DFT results

Compound  Symmetry  Method  Remark  Result
Ca2Au3ZnGa4  P-4m2  r2SCAN  metallic, and in good metals electrons carry most of the heat  bulk/shear modulus ratio 3.71; longitudinal sound velocity 3.60 km s⁻¹; S-wave velocity V_S 1.60 km s⁻¹; v_m 1.81 km s⁻¹; characteristic Debye temperature Θ 199 K; minimum phonon thermal conductivity 0.52 W/(m K)
TlAuS  Pmma  r2SCAN+rVV10  -  V/N 25.8 Å3/atom
BiLa4PSb2  P2/m, #10  r2SCAN+rVV10  -  perceptual lightness L* 65; a* value 0.00; CIELAB b* -5; chroma in the CIE L*a*b* colour space 5
BaPt2GaSi  P4/nmm  r2SCAN  -  unscreened Drude ħω_p 4.36 eV; minimum Drude plasma frequency over polarization directions 2.95 eV; ħω of the lowest plasmon 12.54 eV; localised surface plasmon Q factor (−ε_1/ε_2) for 633 nm light 0.37; solar absorptance at zero transmittance 37 %; visible transmittance T_vis at a film thickness of 10 nm 33 %
GaPSc2  Cmcm, #63  r2SCAN  -  Sc 3d partial density of states at the Fermi level per eV per Sc atom 0.71; Ga 4s partial density of states at the Fermi level per eV per Ga atom 0.016; Ga 4p partial density of states at the Fermi level per eV per Ga atom 0.30; P 3p partial density of states at the Fermi level per eV per P atom 0.050
InMg2Sc  Amm2, #38  r2SCAN  -  avg. Bader charge (In) -2.33 e
Au3Ca2CuZn4  P-4m2, #115  r2SCAN  -  magnitude of the Cu quadrupole coupling constant 7.88 MHz; highest NQR transition frequency for Cu 3.94 MHz
CoPW  Pnma, #62  r2SCAN  -  Im ε_inter at ħω = 3 eV 19; Im ε_inter at ħω = 5 eV 13